PET-OMat-S (machine-learned potential) predicts that N6 Ti5 Zr1 [C2/m] has a bulk elastic modulus of 259 GPa.

DFT (PBEsol) predicts that Cs2 F3 H3 Pt1 [Fmm2] has a bulk elastic modulus of 17 GPa.

DFT (r2SCAN) gives Cd1 Hg2 Se1 Te2 [P3m1] a bulk elastic modulus of 43 GPa.

SevenNet-l3i5 (machine-learned potential) gives NiAgAl3 [P3m1] a bulk elastic modulus of 114 GPa.

SevenNet-l3i5 (machine-learned potential) predicts that LiScNbS4 [P2/m] has a bulk elastic modulus of 41 GPa.

DFT (PBE) gives In1 N6 Sc4 Y1 [C2] a bulk elastic modulus of 182 GPa.

SevenNet-l3i5 (machine-learned potential) gives Ba3 Hf2 O9 Zr1 [P4/mmm] a bulk elastic modulus of 155 GPa.

PET-OMAD-S (machine-learned potential) predicts that MgCdHgSe3 [P3m1] has a bulk elastic modulus of 48 GPa.

SevenNet-l3i5 (machine-learned potential) gives anti-K2NiF4-type Sr4Sb2O a bulk elastic modulus of 38 GPa.

PBE+D3(BJ) predicts that Hf1 Se4 Sn1 [P-3m1] has a bulk elastic modulus of 35 GPa.

PET-MAD-S 1.6 (machine-learned potential) predicts that K6 Nb1 Se8 V1 [R3] has a bulk elastic modulus of 18 GPa.

DFT (r2SCAN) predicts that SnSiS [P4/nmm] has a bulk elastic modulus of 42 GPa.